Computed values

We ran DFT (PBEsol) on CSi₇ (No. 115) and found that its frequency of the lowest Γ-point optical mode (negative values denote imaginary frequencies) is 103.5 cm^-1.
When alpha-niobium dioxide (+3.6% shear strain between [001] and [110]) is calculated with DFT (PBEsol), the total energy per atom referenced to zero strain is 3.971 meV atom⁻¹ and the shear component of the stress tensor is 3.044 GPa.
We ran PET-MAD-S 1.6 (machine-learned potential) on ordered BaSrSi₀.₅Ge₀.₅ (No. 115) and found that its formation energy from the elements is -0.55 eV/atom.
We ran PBEsol+D3 on In₃BP₂Sb₂ (No. 8) and found that its theoretical Eg is 0.00 eV.
We ran hybrid DFT (HSE06) on BeCdSe2 (I-42d) and found that its bulk modulus is 64 GPa.
We ran PET-OMat-S (machine-learned potential) on CaCo₃CuB (No. 191) (-1.5% biaxial strain in the (0001) plane) and found that its total energy per atom referenced to zero strain is 3.194 meV atom⁻¹ and its ⟨σ∥⟩ (tension positive) is -2.708 GPa.
When NaBaLaBr₆ (No. 143) (+1% biaxial strain in the (0001) plane, other dimensions held) is calculated with DFT (PBEsol), the total energy per atom referenced to zero strain is 1.127 meV atom⁻¹ and the ⟨σ∥⟩ (tension positive) is 0.634 GPa.
We ran SevenNet-0 (machine-learned potential) on VReFe₄ (No. 216) and found that its Voigt–Reuss–Hill shear modulus is 82.65 GPa, its VRH-averaged elastic modulus E is 230.2 GPa, its c11 is 414.8 GPa, its c12 is 328.1 GPa, its c44 is 127.1 GPa and its Hill-averaged Poisson ratio is 0.393.